First-principles data

Q: What does r2SCAN give for CaP4 (P2_1/c, monoclinic)?
A: The static dielectric constant is 11.

Task: estimate the r2SCAN result for Y3BiO3 (C2/m).
Answer: static dielectric constant 26

Task: estimate the r2SCAN result for F2La2SSe (P4mm, tetragonal).
Answer: static dielectric constant 18

Task: estimate the r2SCAN result for calcium tantalum oxynitride (Pmc2_1, orthorhombic).
Answer: static dielectric constant 62

Task: estimate the r2SCAN result for AgAuF6 (R-3, rhombohedral).
Answer: static dielectric constant 13

Q: What does r2SCAN give for CaO7Ti2Zn2 (Imm2, orthorhombic)?
A: The static dielectric constant is 17.

Q: What does r2SCAN give for BaF12Ta2 (P1, triclinic)?
A: The static dielectric constant is 6.

Q: What does PBEsol+U give for triclinic nickel metavanadate?
A: The static dielectric constant is 16.

Task: estimate the r2SCAN result for Lu(CH3ON)2(HCO2)3 (C2).
Answer: static dielectric constant 6

Q: What does r2SCAN give for cadmium pyroborate (P-1, triclinic)?
A: The static dielectric constant is 9.

Task: estimate the r²SCAN and r²SCAN+rVV10 result for α-Cl2Hg3S2 (I2_13, cubic).
Answer: static dielectric constant 13

Task: estimate the r2SCAN result for Al2Ba3N4 (Pnna, orthorhombic).
Answer: static dielectric constant 29